Calculated properties

formula  symmetry  theory  remark  result
Cs2HgGeSe4  I-42m  LDA  -  V/N 29.8 Å³ per atom
trigonal MgPt2Si2Sr  P-3m1  r2SCAN  -  lattice constant a 4.237 Å; lattice constant c 7.416 Å; crystal density 8.042 g/cm³; mean nearest-neighbor separation 2.657 Å
monoclinic Ba5S3SeTe  Cm  PBEsol  without LO-TO splitting  ω_max(Γ) 199 1/cm
monoclinic Ag2HfSe5Sr2  C2/m  PBEsol  -  lowest zone-center optical phonon frequency (negative if imaginary) 14.97 1/cm